At the PBEsol level, w-GaN with 18.8% Zr and 6.25% compensating vacancies on the cation sublattice (0 GPa, one Ga36Zr9N48 quasirandom supercell, spatially uniform +P to −P switching through P6_3/mmc) (remark: not checked against measurements; includes an atom's hop to another site) shows a switching barrier of 278.4 meV per formula unit, an energy of the reversed state relative to the start, with the dopants left in place of 5.2 meV per formula unit and a spontaneous polarization (half the charge switched along c) of 122.5 μC/cm². According to ωB97X-D3(BJ), gaseous Mo(C6H6)(CO)3⁻ (doublet, anion of: (benzene)tricarbonylmolybdenum) has a Hirshfeld charge on the Mo atom of 0.28 e, a Hirshfeld charge on the benzene ligand of -0.45 e, a least positive Hirshfeld charge on one carbonyl ligand of -0.28 e, a most positive Hirshfeld charge on one carbonyl ligand of -0.26 e, a Hirshfeld spin population on the Mo atom of 0.07 and a Hirshfeld spin population on the benzene ligand of 0.87. According to optB88-vdW//rev-vdW-DF2, SiClN(CH3)2 adsorbed on Ni/Si-terminated NiSi(111) (remark: the same calculation in rev-vdW-DF2 missed its lab check; the surface itself rearranges) has a formation energy (against CH4(g), NH3(g), SiH4(g), HCl(g) and H2(g)) of -0.91 eV. According to HSE06, wurtzite AlN carrying Hf on the cation sublattice at 2.08% site occupancy and C on the anion sublattice at 2.08% site occupancy (fully relaxed, single Al47HfCN47 SQS) (remark: the same calculation in r2SCAN+rVV10 missed its lab check) has an electromechanical coupling kt² of 8.5 %. According to rev-vdW-DF2, Al/Co-terminated CoAl(110) with adsorbed AlH2I (remark: this method missed its lab check; some starts fell apart, so it may be short-lived) has an adsorption energy (negative if bound) of -3.62 eV and a formation energy (against Al(s), HI(g) and H2(g)) of -3.68 eV. According to RPBE on r²SCAN geometries, slip along [010] on the (001) plane of titanium digermanide [Fddd] (glide-plane interlayer distance 2.19 Å, b the shortest and c the longest cell axis) (remark: not checked against measurements) has a unstable stacking fault energy (relaxed only along the normal) of 1342 mJ/m². At the HSE06 level, the Ce_{Hf} defect in ferroelectric orthorhombic hafnium oxide (remark: this charge state isn't settled) shows a distance from the Ce atom to its nearest neighbour, O (charge -2) of 2.23 Å and a displacement of the Ce atom from the lattice site (charge -2) of 0.11 Å. At the HSE06 on r²SCAN geometries level, an O atom (bonded to 1 In, 1 Ga and 1 Zn; 3.72 Å from the defect) at an O vacancy (charge +2; the missing O was bonded to 2 In and 2 Zn; nearest metals Zn at 1.8 Å, Zn at 2.1 Å, In at 2.3 Å, In at 2.7 Å and Ga at 3.3 Å) in amorphous oxide with a metal composition of In:Ga:Zn = 2:1:1 (remark: such values missed their lab check; a learned potential made the glass; includes a lasting rearrangement of the glass) shows a quadrupole coupling C_Q of ¹⁷O of 5.21 MHz.